Simulation summary

| Formula | Space group | Theory | Magnetic moment [μ_B/atom] |
|---|---|---|---|
| cesium aluminum bromide | Pnma | r²SCAN+rVV10 | 0.00 |